r2SCAN+rVV10 predicts that BaBiS2F (Pmn21) has a formation enthalpy of -2.0 eV/atom.

DFT-r2SCAN gives BaTe2O7 (Imma, #74) a net magnetization of 0.0 Bohr magnetons per atom.

DFT-r2SCAN predicts that Mn3Fe4Co (I4/mmm, #139) (remark: the magnetic order is undecided) has a site magnetic moment (max.) of 3.70 μB, a spontaneous magnetization of 0.71 T and an absolute value of the spin polarization at EF of 85 %.

DFT-HSE06 predicts that V3(PO4)2 (Cmce, #64) has a calculated electronic band gap of 3.6 eV.